Simulation summary

formula	symmetry	case	theory	remark	result
Cu₂MgSiS₄	Pmn2₁, #31	antimony incorporated on the silicon sublattice (Sb(Si)), 1/4 substitution	DFT-PBEsol	-	net spin moment of the cell 0.962 μB; largest spin moment on one atom 0.135 μB
TiS₃	P2₁/m, #11	lead incorporated on the sulfur sublattice (Pb(S)) (site 3 of 3), 1/24 substitution	DFT (r2SCAN)	-	net spin moment of the cell 1.994 μB; largest spin moment on one atom 0.420 μB
Cd₇S₂Te₅	R3m, #160	copper incorporated on the cadmium sublattice (Cu(Cd)) (site 6 of 7), 1/21 substitution	r2SCAN+D4	doubtful: the moment doesn't fit the electron count, so bands are partly filled on this k-mesh	net spin moment of the cell 0.518 μB; largest spin moment on one atom 0.114 μB
Al₂Te₅	C2/m, #12	germanium incorporated on the aluminum sublattice (Ge(Al)), 1/10 substitution	DFT (LDA)	doubtful	net spin moment of the cell 0.412 μB; largest spin moment on one atom 0.097 μB
vysotskite (PdS)	P42/m	Fe substituting for Pd (site 2 of 3), 1 in 16	DFT-PBEsol	doubtful	net spin moment of the cell 2.074 μB
TaSrNO₂	I4cm, #108	neutral nitrogen-site vacancy (V(N)), 40-atom supercell	DFT (r2SCAN)	doubtful	net spin moment of the cell 1.099 μB
FrICl2	R-3m	Se substituting for I, 1 in 8	TASK	-	net spin moment of the cell 0.998 μB; largest spin moment on one atom 0.486 μB
WSrF₅	C2/c, #15	molybdenum incorporated on the tungsten sublattice (Mo(W)), 1/4 substitution	DFT (r2SCAN)	doubtful	net spin moment of the cell 12 μB; largest spin moment on one atom 1.945 μB
inverse spinel NiFe2O4	Imma	Cu substituting for Ni, 1 in 4	r2SCAN+rVV10	doubtful	net spin moment of the cell 45 μB; largest spin moment on one atom 4.096 μB
ordered AlP₀.₂₅As₀.₂₅Sb₀.₅	P3m1, #156	neutral aluminum-site vacancy (V(Al)) (next to 3 P and 1 Sb), 32-atom supercell	DFT-PBEsol	doubtful	net spin moment of the cell 0.228 μB; largest spin moment on one atom 0.011 μB
ordered Mg₀.₄Zn₀.₆S₀.₂Se₀.₈	R3m, #160	neutral magnesium-site vacancy (V(Mg)) (site 2 of 2), 40-atom supercell	DFT-PBEsol	doubtful	net spin moment of the cell 0.406 μB; largest spin moment on one atom 0.090 μB
In₇PAs₄Sb₂	R3m, #160	neutral indium-site vacancy (V(In)) (site 3 of 7), 42-atom supercell	HISS	doubtful	net spin moment of the cell 0.500 μB; largest spin moment on one atom 0.100 μB
α-Si₃N₄	P31c, #159	zinc incorporated on the silicon sublattice (Zn(Si)) (site 1 of 2), 1/12 substitution	SOGGA	doubtful: the moment doesn't fit the electron count, so bands are partly filled on this k-mesh	net spin moment of the cell 1.531 μB; largest spin moment on one atom 0.273 μB
chalcopyrite AlAgSe₂	-	sodium incorporated on the aluminum sublattice (Na(Al)), 25% Na substitution	DFT-PBEsol	doubtful	net spin moment of the cell 0.467 μB; largest spin moment on one atom 0.063 μB
alpha-quartz SiO₂	-	gold incorporated on the silicon sublattice (Au(Si)), 8.33% Au substitution	DFT (r2SCAN)	-	net spin moment of the cell 1 μB; largest spin moment on one atom 0.267 μB
ReOCl₄	I4, #79	sulfur incorporated on the oxygen sublattice (S(O)), 1/5 substitution	optB88-vdW	-	net spin moment of the cell 4.936 μB; largest spin moment on one atom 0.739 μB
ordered Mg₀.₅Hg₀.₂₅Zn₀.₂₅Te	P4̄m2, #115	lithium incorporated on the mercury sublattice (Li(Hg)), 1/4 substitution	r2SCAN+D3(BJ)	doubtful	net spin moment of the cell 0.249 μB; largest spin moment on one atom 0.035 μB
In₃Co₂	P3̄m1, #164	neutral indium self-interstitial (Inᵢ), 30-atom supercell	DFT-PBEsol	doubtful	net spin moment of the cell 0.000 μB
HfGe₄SiN₈	R3m, #160	carbon incorporated on the nitrogen sublattice (C(N)) (next to 1 Si), 1/32 substitution	DFT-PBEsol	-	net spin moment of the cell 1 μB; largest spin moment on one atom 0.388 μB
chalcopyrite MgSiAs₂	I4̄2d, #122	manganese incorporated on the magnesium sublattice (Mn(Mg)), 1/10 substitution	DFT (r2SCAN)	-	net spin moment of the cell 5 μB; largest spin moment on one atom 4.364 μB
VInF3	Pm-3m	Ti substituting for V, 1 in 6	DFT (r2SCAN)	doubtful: the moment doesn't fit the electron count, so bands are partly filled on this k-mesh	net spin moment of the cell 1.115 μB; largest spin moment on one atom 2.418 μB
Al5P3Sb2	Imm2	neutral Al-on-P antisite (site 2 of 2), 50-atom cell	DFT-PBEsol	doubtful: it relaxed to a cell whose proportions differ from the given one's by over 8%	net spin moment of the cell 0.500 μB; largest spin moment on one atom 0.069 μB
IrPbNaH₆	F4̄3m, #216	nickel incorporated on the iridium sublattice (Ni(Ir)), 1/4 substitution	DFT-PBEsol	doubtful	net spin moment of the cell 0.407 μB; largest spin moment on one atom 0.133 μB
Ba3SeO6	R-3	Cs substituting for Ba (6-fold site), 1 in 9	DFT (r2SCAN)	-	net spin moment of the cell 1 μB; largest spin moment on one atom 0.088 μB